Calculated properties

crystal & space group & method & formation enthalpy [eV/atom] \\
\hline
BiAsO3 & P-1 & r2SCAN+D4 & -1.36 \\
Cd3Sb2O8 & C2/c & r²SCAN & -1.44 \\
trigonal Cd1 Pb2 S3 & P$\bar{3}$m1 & r²SCAN & -0.67 \\
cubic In5 La3 O12 & Ia$\bar{3}$d & HSE06 & -2.33 \\
Ti5O8 & C2/m & r²SCAN & -3.18 \\
triclinic Ni6 O7 & P$\bar{1}$ & r2SCAN+U & -1.10 \\
KV4O10F & Cm & r²SCAN & -2.53 \\
cubic Ag1 Ba2 Bi1 & Fm$\bar{3}$m & r2SCAN+rVV10 & -0.79 \\
triclinic As1 Li1 O5 Si1 & P$\bar{1}$ & r²SCAN & -2.06 \\
NdCu3Al4O12 & Im-3 & r2SCAN+U & -2.42 \\
orthorhombic Cu1 K1 Se2 Te2 & P2$_1$2$_1$2$_1$ & r²SCAN & -0.45 \\
orthorhombic Cd1 In4 Sn1 & Cmmm & r²SCAN & 0.05 \\
orthorhombic Al4 Cu3 Si4 & Ibam & r²SCAN & 0.05 \\
tetragonal Ag3 H1 Pd1 & P4/mmm & r²SCAN & -0.04 \\
orthorhombic B3 Nb1 Tc1 & Cmcm & r²SCAN & -0.63 \\
RuSi3B4C3 & P3m1 & r²SCAN & -0.04 \\